* beta-carborundum, silicon vacancy neighboring hydrogen at an interstitial site (V_{Si}–H_{i}), most stable geometry for each charge state: DD-r²SCAN (remark: the spin is unsure; not checked against measurements) trace of the relaxation volume tensor for q = -1, EF at the VBM 3.1 Å^3, relaxation volume in charge state -1 with the Fermi level at the conduction band minimum 3.4 Å^3, biaxial strain coefficient of the formation energy ((001) plane, tensile strain positive) in charge state -1, Fermi energy at the valence-band maximum -61 meV/%, dE_f/dε for uniaxial stress ∥ [110] (ε > 0 in tension, q = -1, EF = E_VBM, min. over orientations) -45 meV/%, maximum strain derivative of the defect formation energy over orientations, uniaxial tension along [110], charge state -1, Fermi level at the VBM -20 meV/%